First-principles data

harmonic transition-state theory on r2SCAN+rVV10//rev-vdW-DF2 run on the reaction SiH4* → SiH3* + H* on Mo(110) precovered with 2.3 acac per nm², 1.75 nm² cell, acac: acetylacetonate (remark: the same calculation in rev-vdW-DF2 missed its lab check on clean surfaces' barriers; the layer has a lower arrangement that the search missed; no saddle, as the path falls straight to the products) finished: log10 of the backward rate constant in site⁻¹ s⁻¹ at 300 °C and unit coverages = 8.4, log10 of the unblocked reaction probability per gas-surface encounter at 300 °C (no blocking by the layer) = 0.0
harmonic transition-state theory on r2SCAN+rVV10//rev-vdW-DF2 run on reaction Mo(CO)₆* → Mo(CO)₅* + CO* on Mo/Si-terminated tetragonal MoSi₂(110) (remark: the same calculation in rev-vdW-DF2 missed its lab check on barriers; a pose with a barely broken bond is lower; DFT didn't follow the whole path; the saddle is mainly another motion than the bond's breaking) finished: log10 of the backward rate constant in site⁻¹ s⁻¹ at 300 °C and unit coverages = -13.1
harmonic transition-state theory on RPBE//rev-vdW-DF2 run on the reaction Al(C2H5)3F* → Al(C2H5)2F* + C2H5* on Al/Ru-terminated RuAl(110) finished: log10 of the backward rate constant in site⁻¹ s⁻¹ at 300 °C and unit coverages = 5.6
harmonic transition-state theory on rev-vdW-DF2 run on reaction Ru(PhEt)(chd)* + O* → Ru(PhEt)* + cyclo[CH(O)CH2CH2CHCHCH]* on Ru(10-15), PhEt: ethylbenzene, chd: 1,3-cyclohexadiene (remark: this method missed its lab check on barriers; an adsorbate's ring lies on the surface, and has nearly left its metal; the saddle is only one stage's, and another may be higher; the barrier may be too low, as DFT didn't follow the whole path; the barrier may be far too high, as the path may not begin at the reactant's lowest pose; the path may not begin at the reactant's pose; DFT didn't follow the whole path; the saddle is mainly another motion than the bond's breaking) finished: log10 of the backward rate constant in site⁻¹ s⁻¹ at 300 °C and unit coverages = -6.5